With PET-OMAD-S (machine-learned potential), we obtain for Ca<sub>3</sub>YLu<sub>2</sub>Rh<sub>6</sub> (Cmmm) a polycrystalline shear wave velocity of 2.049 km/s and a θ<sub>D</sub> from the mean sound velocity of 256.5 K. With GGA-PBEsol, we obtain for La<sub>4</sub>IrIn<sub>3</sub> (Pmm2) a computed electronic band gap of 0.0 eV. Calculations on Sn<sub>3</sub>Si<sub>2</sub>Ge<sub>2</sub>C<sub>3</sub> (Cm) with HSE06 yield an average DOS within approximately ±0.4 eV of the Fermi level of 0.143 states/eV per atom. With HSE12s, we obtain for Y<sub>2</sub>ZrN<sub>3</sub> (P-3m1) (remark: without LO-TO splitting) a highest Γ-point phonon frequency of 528 cm⁻¹. With PET-OMAD-S (machine-learned potential), we obtain for Ga<sub>7</sub>P<sub>2</sub>As<sub>4</sub>Sb (R3m) a formation energy of -0.3 eV/atom. With optB86b-vdW, we obtain for ScAuZn<sub>2</sub> (I4/mmm) (constrained to the ScIrZn<sub>2</sub> lattice) an average DOS within approximately ±0.2 eV of the Fermi level of 0.515 states/eV per atom and an average v<sub>F</sub> of 4.406 10⁵ m/s. Calculations on Sr<sub>2</sub>Ir<sub>3</sub>Rh (R-3m) with LDA yield an average DOS within approximately ±0.2 eV of the Fermi level of 1.017 states/eV per atom. Calculations on W2Cu (P-3m1) with BEEF-vdW yield a basal-plane ρλ of 11.32 10⁻¹⁶ Ω m² and a ρ × λ parallel to the c axis of 7.170 10⁻¹⁶ Ω m². Calculations on TiSTe (P-3m1) (ε<sub>biax</sub> = -4.5% in the (0001) plane, all other strains zero) with LDA yield an average DOS within approximately ±0.2 eV of the Fermi level of 0.502 states/eV per atom, a ΔE vs. the undeformed cell of 42.01 meV per atom and a ⟨σ<sub>∥</sub>⟩ (tension positive) of -8.025 GPa. Calculations on In<sub>4</sub>AlPAs<sub>4</sub> (Imm2) (under uniaxial strain of +3% in the [100] direction) with GGA-PBEsol yield a ΔE vs. the undeformed cell of 5.711 meV per atom and a uniaxial normal stress (compression negative) of 2.280 GPa. With r²SCAN, we obtain for BiAuTe<sub>2</sub> (R-3m) a lowest Γ-point phonon frequency excluding acoustic modes (imaginary reported as negative) of 26.51 cm⁻¹. Calculations on CdZn2Te3 (P3m1) (at 1.5 GPa) with HSE06 yield a volume per atom of 30 Å3/atom.